DFT results

crystal, symmetry, functional, result, observed
F4 O2 Rb2 Re1, C2/m, r2SCAN shifted to the HSE06 gap, n∞ 1.71; high-frequency dielectric constant 2.92; index of refraction n for 589 nm light 1.74; optical birefringence (λ → ∞) 0.403; Δn at 589 nm 0.451; constringence 30, -
Ca2Mg(NO3)6·12H2O, R-3, r2SCAN+rVV10 shifted to the HSE06 gap, n∞ 1.55; high-frequency dielectric constant 2.40; index of refraction n for 589 nm light 1.57; optical birefringence (λ → ∞) 0.021; Δn at 589 nm 0.023; constringence 48, -
I1 Po1 Sc1, Pmmn, r2SCAN shifted to the HSE06 gap + spin-orbit coupling, n∞ 3.03; high-frequency dielectric constant 9.18; index of refraction n for 589 nm light 3.35; optical birefringence (λ → ∞) 0.666; Δn at 589 nm 0.858; direct absorption onset at α = 1 μm⁻¹ 1.09 eV, -
Na3 Pu2 S6 Sc1, C2/m, r2SCAN shifted to the HSE06 gap, n∞ 2.27; high-frequency dielectric constant 5.13; index of refraction n for 589 nm light 2.42; optical birefringence (λ → ∞) 0.249; Δn at 589 nm 0.366; direct absorption onset at α = 1 μm⁻¹ 2.50 eV, -
F4 Fe1 Sr1, I4/mcm, r2SCAN+U shifted to the HSE06 gap, n∞ 1.50; high-frequency dielectric constant 2.26; index of refraction n for 589 nm light 1.51; optical birefringence (λ → ∞) 0.016; Δn at 589 nm 0.018; constringence 67, -
Bi6 Mg1 O20 P4, P-1, r2SCAN shifted to the HSE06 gap, n∞ 2.02; high-frequency dielectric constant 4.08; index of refraction n for 589 nm light 2.06; optical birefringence (λ → ∞) 0.050; Δn at 589 nm 0.056; constringence 32, -
Cu3 Ga3 Se2 Te4, Cc, r2SCAN+rVV10 shifted to the HSE06 gap, n∞ 3.13; high-frequency dielectric constant 9.82; index of refraction n for 589 nm light 3.77; optical birefringence (λ → ∞) 0.016; Δn at 589 nm 0.118; direct absorption onset at α = 1 μm⁻¹ 1.20 eV, -
C15H8F2O, Pmn21, r2SCAN+rVV10 shifted to the HSE06 gap, n∞ 1.82; high-frequency dielectric constant 3.31; index of refraction n for 589 nm light 1.90; optical birefringence (λ → ∞) 0.501; Δn at 589 nm 0.614; constringence 14, -
F5 Rh1, C2/c, r2SCAN+rVV10 shifted to the HSE06 gap, n∞ 2.18; high-frequency dielectric constant 4.75; index of refraction n for 589 nm light 2.18; optical birefringence (λ → ∞) 0.226; Δn at 589 nm 0.413; direct absorption onset at α = 1 μm⁻¹ 1.75 eV, -
Mg2SnNb2O8, C2/c, r2SCAN shifted to the HSE06 gap, n∞ 2.20; high-frequency dielectric constant 4.85; index of refraction n for 589 nm light 2.30; optical birefringence (λ → ∞) 0.137; Δn at 589 nm 0.164; constringence 16, -
Al2 F7 Rb1, P2/m, r2SCAN shifted to the HSE06 gap, n∞ 1.36; high-frequency dielectric constant 1.85; index of refraction n for 589 nm light 1.37; optical birefringence (λ → ∞) 0.013; Δn at 589 nm 0.014; constringence 130, -
C20H16Cl2N4O8Pt, P-1, r2SCAN+rVV10 shifted to the HSE06 gap, n∞ 1.90; high-frequency dielectric constant 3.59; index of refraction n for 589 nm light 1.98; optical birefringence (λ → ∞) 0.501; Δn at 589 nm 0.611; constringence 13, -
C35H24N2O14Rh2, P-1, r2SCAN+rVV10 shifted to the HSE06 gap, n∞ 1.80; high-frequency dielectric constant 3.24; index of refraction n for 589 nm light 1.89; optical birefringence (λ → ∞) 0.272; Δn at 589 nm 0.391; constringence 6.9, -
Ca1 F4 Na1, C2/m, r2SCAN shifted to the HSE06 gap, n∞ 1.74; high-frequency dielectric constant 3.04; index of refraction n for 589 nm light 2.03; optical birefringence (λ → ∞) 0.897; Δn at 589 nm 1.501; direct absorption onset at α = 1 μm⁻¹ 2.69 eV, -
CeInGa2I6, R3, r2SCAN+U shifted to the HSE06 gap, n∞ 2.13; high-frequency dielectric constant 4.55; index of refraction n for 589 nm light 2.24; optical birefringence (λ → ∞) 0.002; Δn at 589 nm 0.003; constringence 15, -
Ge1 Hg1 S4 Sr1, Ama2, r2SCAN+rVV10 shifted to the HSE06 gap, n∞ 2.37; high-frequency dielectric constant 5.60; index of refraction n for 589 nm light 2.50; optical birefringence (λ → ∞) 0.223; Δn at 589 nm 0.258; constringence 14, -
O13 P4 Pb3, P-1, r2SCAN shifted to the HSE06 gap, n∞ 1.83; high-frequency dielectric constant 3.36; index of refraction n for 589 nm light 1.86; optical birefringence (λ → ∞) 0.013; Δn at 589 nm 0.015; constringence 41, -
ordered Ba0.5Ca0.5AgAs, P-3m1, r2SCAN+rVV10 shifted to the HSE06 gap, n∞ 3.57; high-frequency dielectric constant 12.7; index of refraction n for 589 nm light 4.12; optical birefringence (λ → ∞) 0.554; Δn at 589 nm 0.237; direct absorption onset at α = 1 μm⁻¹ 0.61 eV, -
K2 Np1 O6 Sn1, Fm-3m, r2SCAN shifted to the HSE06 gap, n∞ 2.05; high-frequency dielectric constant 4.20; index of refraction n for 589 nm light 2.12; constringence 20; direct absorption onset at α = 1 μm⁻¹ 4.06 eV; calculated energy difference ΔE (absorption onset minus band gap) 0.77 eV, -
MgMn2SnO6, R3, r2SCAN+U shifted to the HSE06 gap, n∞ 2.50; high-frequency dielectric constant 6.24; index of refraction n for 589 nm light 3.52; optical birefringence (λ → ∞) 0.002; Δn at 589 nm 0.691; direct absorption onset at α = 1 μm⁻¹ 1.75 eV, -
Cs2Pb2O3, I213, r2SCAN+rVV10 shifted to the HSE06 gap, n∞ 2.12; high-frequency dielectric constant 4.50; index of refraction n for 589 nm light 2.29; direct absorption onset at α = 1 μm⁻¹ 2.48 eV; calculated energy difference ΔE (absorption onset minus band gap) 0.02 eV; direct absorption onset at α = 10 μm⁻¹ 3.26 eV, -
ordered Cs0.75Rb0.25H, I4/mmm, r2SCAN+rVV10 shifted to the HSE06 gap, n∞ 1.68; high-frequency dielectric constant 2.83; index of refraction n for 589 nm light 1.74; optical birefringence (λ → ∞) 0.002; Δn at 589 nm 0.001; constringence 14, -
ordered Mg0.5Cd0.5Te, P3m1, r2SCAN+rVV10 shifted to the HSE06 gap, n∞ 2.45; high-frequency dielectric constant 6.01; index of refraction n for 589 nm light 2.70; optical birefringence (λ → ∞) 0.008; Δn at 589 nm 0.031; direct absorption onset at α = 1 μm⁻¹ 2.27 eV, -
Cr3 Cu2 S8 Ta1, Pmna, r2SCAN shifted to the HSE06 gap, n∞ 3.55; high-frequency dielectric constant 12.6; index of refraction n for 589 nm light 3.75; optical birefringence (λ → ∞) 0.041; Δn at 589 nm 0.247; direct absorption onset at α = 1 μm⁻¹ 0.83 eV, -
C6 F15 P1, R-3, r2SCAN+rVV10 shifted to the HSE06 gap, n∞ 1.49; high-frequency dielectric constant 2.22; index of refraction n for 589 nm light 1.50; optical birefringence (λ → ∞) 0.033; Δn at 589 nm 0.037; constringence 63, -
Na3Rh(NO2)6, R-3m, r2SCAN shifted to the HSE06 gap, n∞ 1.82; high-frequency dielectric constant 3.32; index of refraction n for 589 nm light 1.88; optical birefringence (λ → ∞) 0.233; Δn at 589 nm 0.249; constringence 20, -
α-NaOH, Cmcm, r2SCAN+rVV10 shifted to the HSE06 gap, n∞ 1.48; high-frequency dielectric constant 2.19; index of refraction n for 589 nm light 1.50; optical birefringence (λ → ∞) 0.058; Δn at 589 nm 0.054; constringence 43, "refractive index 1.47 (orthorhombic, at 589 nm, middle principal value)"
C12H14CdN4O7S, Cc, r2SCAN+rVV10 shifted to the HSE06 gap, n∞ 1.75; high-frequency dielectric constant 3.05; index of refraction n for 589 nm light 1.79; optical birefringence (λ → ∞) 0.175; Δn at 589 nm 0.202; constringence 24, -
La2 O4 Se1 Si1, Pbcm, r2SCAN shifted to the HSE06 gap, n∞ 2.14; high-frequency dielectric constant 4.59; index of refraction n for 589 nm light 2.21; optical birefringence (λ → ∞) 0.053; Δn at 589 nm 0.048; constringence 21, -
C6H14N8O2, C2/c, r2SCAN+rVV10 shifted to the HSE06 gap, n∞ 1.63; high-frequency dielectric constant 2.64; index of refraction n for 589 nm light 1.64; optical birefringence (λ → ∞) 0.218; Δn at 589 nm 0.229; constringence 52, -
La6 Mo1 O12, R-3, r2SCAN shifted to the HSE06 gap, n∞ 2.11; high-frequency dielectric constant 4.45; index of refraction n for 589 nm light 2.18; optical birefringence (λ → ∞) 0.050; Δn at 589 nm 0.055; constringence 20, -
Ca1 F6 Tl1 V1, Imma, r2SCAN+U shifted to the HSE06 gap, n∞ 1.59; high-frequency dielectric constant 2.53; index of refraction n for 589 nm light 1.61; optical birefringence (λ → ∞) 0.046; Δn at 589 nm 0.048; constringence 53, -